Computed values

compound, symmetry, system, observed, method, bulk modulus [GPa]
Pd6InSb, P-6m2, -, -, PET-OMat-S (machine-learned potential), 145
AlLa₂, P4/mmm, -, -, PBEsol, 38
cadmium germanium phosphide chalcopyrite, -, -, -, r2SCAN, 74
InSc, P4/mmm, -, -, PBEsol, 74
GdZn₂Al₂, I4/mmm, -, -, HSE06, 82
SnSi₄C₃Ge₂, Cm, -, -, PET-OMAD-S (machine-learned potential), 128
Zr₂RuIn, P4/mmm, -, -, PET-OMat-S (machine-learned potential), 107
zinc blende germanium carbide, -, -, -, PBEsol, 186
Cu₂ScGaS₄, I-4, -, -, MACE-MPA-0 (machine-learned potential), 68
CrIn₂SbO₈, Cmmm, -, -, PBEsol, 186
La₂Ni₃Si, P-6m2, -, -, PBEsol, 99
Bi₂PS, R-3m, -, -, HSE06, 75
KLuO₂, P6₃/mmc, -, -, HSE06, 92
Au₄Ag₃, I4/mmm, -, -, PBEsol, 150
In2SeBr4, I4/mmm, -, -, LDA, 20
Cd₄Co, I4/m, -, -, PBEsol, 70
GaAlSb₂, P2₁/m, -, -, PBEsol, 50
AgCu2AsO4, Pmn21, -, -, MACE-MPA-0 (machine-learned potential), 72
In₂SnS, I-42d, -, -, PET-OMAD-S (machine-learned potential), 42
VPd₂Zn, Fmmm, -, -, PBEsol, 179
B2 PdAl, -, -, -, r2SCAN, 174
AlSnCu, Ima2, -, -, PET-OMat-S (machine-learned potential), 66
SrAg2PbGe, Imm2, -, -, PET-OMat-S (machine-learned potential), 45
Ta2V3W, R-3m, -, -, SevenNet-0 (machine-learned potential), 234
Si2N2O, Cmc21, -, -, PET-OMAD-S (machine-learned potential), 126
Pb₃Mg₂S₃Se₂, R3m, -, -, PET-MAD-S 1.6 (machine-learned potential), 58
BaTiN₂, I-42d, -, -, PBEsol, 102
2H-SiC, P63mc, started as wurtzite, SiC (phase not stated): bulk modulus = 221 GPa, PBEsol, 222
Si₂Ge₃C, Imm2, -, -, PBEsol, 100
MgAgAs-type LuNiSb, -, under 2 GPa, -, PBEsol, 116
Li4HfS4, I-42m, -, -, PBEsol+SOC, 26
Al₆PAs₅, P-4m2, -, -, GFN1-xTB (tight binding), 68